{"compound": "tetragonal Ba2Pt3CuGe4", "space_group": "P-4m2, #115", "system": "neutral platinum-on-germanium antisite defect (site 2 of 3), 30-atom simulation cell", "method": "DFT (LDA)", "density of states within about 0.4 eV of the Fermi energy [states/eV per atom]": 0.537}
{"compound": "trigonal Au6GeBi2", "space_group": "P-3m1, #164", "method": "HSE03", "calculated VBM–CBM gap [eV]": 0.0}
{"compound": "4Hb-tantalum disulfide", "system": "zinc incorporated on the tantalum sublattice (site 2 of 2), 1 out of 12", "method": "optB88-vdW", "remark": "doubtful: it includes the strain energy of another functional's geometry", "energy of substitution [eV]": 3.4}
{"compound": "orthorhombic Ba2AgZn3", "space_group": "Fmmm, #69", "system": "cadmium incorporated on the silver sublattice, 1 out of 4", "method": "r²SCAN+SOC", "remark": "doubtful: it includes the strain energy of another functional's geometry", "energy of substitution [eV]": -0.1}
{"compound": "FePtNi2", "space_group": "I4/mmm", "system": "neutral Pt vacancy, 32-atom cell", "method": "PBEsol+DMFT", "largest long-lived d-shell local moment in the paramagnetic state [μB]": 2.718, "largest instantaneous d-shell magnetic moment [μB]": 2.888}
{"compound": "monoclinic CuClI", "space_group": "C2/m, #12", "system": "ultrathin sheet, 1 ML", "method": "rev-vdW-DF2", "cleaving energy [J m⁻²]": 0.3}
{"compound": "tetragonal HfZr2TiN4", "space_group": "P4mm, #99", "system": "(110) surface, 6.7 Å thick layer", "method": "DFT-r2SCAN", "remark": "doubtful", "density of states within about 0.2 eV of the Fermi energy [states/eV per atom]": 0.380}
{"compound": "orthorhombic HfZrGe2", "space_group": "Pmc2_1, #26", "system": "(110) surface, 9.4 Å thick layer", "method": "DFT-r2SCAN", "density of states within about 0.2 eV of the Fermi energy [states/eV per atom]": 0.545}